DFT results

Compound  System  Functional  Remark  C_Q(⁶⁷Zn) [MHz]  ηQ
amorphous InGaZnO4 of low density (5.24 g/cm³)  Zn atom (bonded to 4 O; 3.96 Å from the defect) at an O vacancy holding two H (charge +2; as one H on metal and a hydroxyl; the missing O was bonded to 2 In and 2 Zn; nearest metals Zn at 1.9 Å, Zn at 2.0 Å, In at 2.3 Å, In at 2.7 Å and Ga at 3.5 Å)  r2SCAN meta-GGA  such values missed their lab check; a learned potential made the glass  28.5  0.58